DFT results

[HSE06] Zr2Pd3NiAl2 intermetallic (space group P3m1), neutral vacant Al site (next to 3 Ni and 3 Pd), 32-atom cell, from the pure elements (remark: doubtful: it includes the strain energy of another functional's geometry): formation energy = 3.14 eV
[optB86b-vdW] barium magnesium germanide Ba2Mg6Ge3 (space group P31m), neutral vacant Mg site (10-fold site), 33-atom cell, from the pure elements (remark: doubtful: it includes the strain energy of another functional's geometry): formation energy = 1.19 eV
[r2SCAN] A15 W3Si (space group Pm-3n), neutral H interstitial, 32-atom cell, Si-rich: formation energy = 1.43 eV
[SevenNet-l3i5 (machine-learned potential)] Hf8Ga2C3N3 (space group P-3m1), neutral vacant N site (site 2 of 2), 48-atom cell, from the pure elements: formation energy = 3.47 eV
[vdW-DF-cx] Sn2Pt2S3Se5 (space group P3m1), neutral vacant Pt site (next to 6 Se), 48-atom cell, from the pure elements (remark: doubtful: it includes the strain energy of another functional's geometry): formation energy = 3.26 eV
[HSE06] La2CuZnSi2 (space group P-6m2), neutral Si-on-Cu antisite, 24-atom cell, from the pure elements (remark: doubtful: it includes the strain energy of another functional's geometry): formation energy = -1.14 eV
[LDA] La2Ag2SiSn (space group P3m1), neutral vacant Si site, 24-atom cell, from the pure elements (remark: doubtful: it includes the strain energy of another functional's geometry): formation energy = 2.43 eV
[revTPSS] Ga6PAs2Sb3 (space group P1), neutral vacant Ga site (site 2 of 6), 24-atom cell, from the pure elements (remark: doubtful: it includes the strain energy of another functional's geometry): formation energy = 1.65 eV
[LDA] In4AsSb3 (space group I-42m), neutral Sb-on-As antisite, 32-atom cell, from the pure elements (remark: doubtful: it includes the strain energy of another functional's geometry): formation energy = 0.11 eV
[BEEF-vdW] CrFe2Al intermetallic (space group P4/mmm), neutral vacant Al site, 32-atom cell, from the pure elements (remark: doubtful: it includes the strain energy of another functional's geometry): formation energy = 3.07 eV
[HSE06] Y3Fe4Ga4 intermetallic (space group I-42m), neutral vacant Ga site, 33-atom cell, from the pure elements (remark: doubtful: it includes the strain energy of another functional's geometry): formation energy = 1.29 eV
[PBEsol] SnSi3O8 (space group C2), neutral vacant O site (site 1 of 4), 24-atom cell, from the pure elements: formation energy = 5.07 eV
[r2SCAN+rVV10] CrRh4Ga3 (space group R-3m), neutral Rh-on-Ga antisite (8-fold site), 32-atom cell, from the pure elements: formation energy = 2.33 eV
[r2SCAN] BaLa2Mn2O7 (space group I4/mmm), neutral Mn vacancy, 24-atom cell, from the pure elements (remark: doubtful): formation energy = 4.48 eV
[MACE-MPA-0 (machine-learned potential)] Nb2Ti3C5 (space group R-3m), neutral Ti vacancy (site 1 of 2), 40-atom cell, from the pure elements (remark: doubtful: the cell's symmetry or starting geometry may have kept it from a lower structure): formation energy = 6.98 eV
[r2SCAN] Zr2Pd4ZnAl (space group P-3m1), neutral Zn vacancy, 72-atom cell, from the pure elements: formation energy = 1.50 eV
[r2SCAN] niobium tungsten molybdenum carbide NbW3Mo2C3 (space group P3m1), neutral native C interstitial, 36-atom cell, from the pure elements: formation energy = 0.80 eV
[r2SCAN] TiTaCN (space group R3m), neutral vacant C site, 28-atom cell, from the pure elements: formation energy = 1.63 eV
[MS1] CaAu7 (space group Fm-3m), neutral Ca-on-Au antisite (next to 10 Au and 2 Ca), 32-atom cell, Ca-rich (remark: doubtful: it includes the strain energy of another functional's geometry): formation energy = -1.45 eV
[PET-OMat-S (machine-learned potential)] Ti4SiC2As (space group P-6m2), neutral vacant Ti site (site 1 of 2), 32-atom cell, from the pure elements: formation energy = 4.24 eV
[r2SCAN] cesium chloride CsCl2 (space group I4/mmm), neutral H interstitial defect, 30-atom cell, Cl-rich: formation energy = 2.26 eV
[MS0] BaSn4Sb2 (space group R-3m), neutral Sn vacancy (10-fold site), 28-atom cell, from the pure elements (remark: doubtful: it includes the strain energy of another functional's geometry): formation energy = -0.03 eV
[PBEsol] MgPd6Ag5 intermetallic (space group C2/m), neutral vacant Pd site (next to 6 Ag, 2 Mg and 4 Pd), 36-atom cell, from the pure elements: formation energy = 1.29 eV
[mBEEF] In7As6Sb (space group P1), neutral vacant As site (site 3 of 6), 28-atom cell, from the pure elements (remark: doubtful: it includes the strain energy of another functional's geometry): formation energy = 2.65 eV